DFT results

Pt2Se3Te (space group P2/m), neutral Se monovacancy (site 3 of 3), 24-atom cell, chemical potentials of the pure elements | HSE06 (remark: doubtful: it includes the strain energy of another functional's geometry) | energy of formation 1.94 eV